First-principles data

In experiments on unstrained NiSi (Pnma), the density is 5.92 g/cm³. With DFT (PBEsol), we obtain for ε-FeSi-type nickel monosilicide (uniaxially strained by -1% along [001]) a density of 6.469 g/cm³, a mean distance to the nearest neighbour of 2.341 Å, a shortest distance from Si to its first shell of neighbours of 2.341 Å, a longest distance from Si to its first shell of neighbours of 2.425 Å and a mean transverse strain of 0.429 %. With PBE+D3(BJ), we obtain for Re4S3Se3Te2 (Pm) a density of 9.291 g/cm³, a mean distance to the nearest neighbour of 2.465 Å, a lattice constant a of 5.926 Å, a lattice constant b of 3.129 Å, a lattice constant c of 12.85 Å and a β of the conventional cell of 90.40 °.